TlSbO3 (space group R-3, rhombohedral) by r2SCAN -> calculated EP at the smallest direct gap 1.86 eV, calculated blueshift of the optical absorption onset from the electronic band gap 0.05 eV
Bi2HgSe2Cl4 (space group C2/m, monoclinic) by r2SCAN -> calculated direct band gap 2.56 eV